- Hf3Fe2Au in P4/mmm: r2SCAN Hf 5d projected DOS at the Fermi level (states/eV per Hf atom) 0.51, Fe 3d projected DOS at the Fermi level (states/eV per Fe atom) 0.46, Au 5d projected DOS at the Fermi level (states/eV per Au atom) 0.13
- BaGeLi2SSe3 in Cm, no. 8: r2SCAN+rVV10 electron effective mass for density of states calculations 0.41 m0, effective density of states in the conduction band at 300 K 6.7e+18 cm^-3, energy difference between the first and second conduction bands 2.24 eV, hole effective mass mh* 0.86 m0, valence-band density-of-states effective mass 0.88 m0, Nv at 300 K 2.1e+19 cm^-3
- ZrAg4Zn5 in P4/mmm: r2SCAN average Zr Bader charge 1.03 e, average Ag Bader charge -0.31 e, average Zn Bader charge 0.04 e
- C8H9NOS in P-1: r2SCAN+rVV10 number of electrons in occupied 2p states per C atom 2.7, C 2p-band center vs. VBM (occupied states) -4.91 eV, number of electrons in occupied 1s states per H atom 0.7, H 1s-band center vs. VBM (occupied states) -5.82 eV, number of electrons in occupied 2p states per O atom 4.0, O 2p-band center vs. VBM (occupied states) -5.04 eV
- CuRu2Zn in P4mm, no. 99: r2SCAN absorption cross section per unit volume of a small sphere in water from 400 to 700 nm 7.3 μm²/μm³, absorption cross section per unit volume of a small sphere in water from 700 to 1350 nm 2.6 μm²/μm³
- CoSiW in Pnma, no. 62: r2SCAN G-modulus 134 GPa, elastic modulus (E) 346 GPa, Poisson's ratio 0.29, calculated density 12.1 g/cm³, bulk modulus −V(∂P/∂V) 274 GPa, universal anisotropy index A^U 0.42
- Bi3Sr in Immm, no. 71: r2SCAN+rVV10 ε2 at 3 eV excluding the intraband (Drude) term 13, ε2 at 5 eV excluding the intraband (Drude) term 5.4
- B2Co5Mg2Ta in P4/mbm, no. 127: r2SCAN minimum cobalt–boron bond distance d_min 2.04 Å, minimum tantalum–cobalt bond distance d_min 2.52 Å, minimum magnesium–boron bond distance d_min 2.55 Å
- YAu5 in Cm: r2SCAN E_f -0.5 eV per atom
- AlAu6Mn2 in P42/mnm, no. 136: r2SCAN total magnetic moment per atom 0.0 μ_B/atom
- Ge2PdSiSr in I4mm, no. 107: r2SCAN G-modulus 35.8 GPa, elastic modulus (E) 94.2 GPa, Poisson's ratio 0.32, calculated density 6.13 g/cm³, bulk modulus −V(∂P/∂V) 85.2 GPa, universal anisotropy index A^U 0.28
- Au4CaSc in P4/mmm, no. 123: r2SCAN average QTAIM atomic volume of Ca 12.2 Å^3, average QTAIM atomic volume of Sc 10.6 Å^3, average QTAIM atomic volume of Au 23.8 Å^3